Computed values

When B occupying a lattice site of Ge with additional H near the interface between a film of GeO2 and its Ge(001) substrate (3.6 Å deep in Ge, measured from interface 1) is calculated with HSE (remark: one site in one model; not checked against measurements), the BE w.r.t. interstitial H at 6.3 Å into Ge (BE > 0 if bound, EF = E_VBM of Ge) is 1.01 eV, the energy gained on trapping H from an interstitial site 6.3 Å deep in the Ge with EF at Ge midgap is 1.01 eV and the Eb (relative to H_i at 6.3 Å depth in Ge, EF = EC of Ge, positive if bound) is 0.54 eV.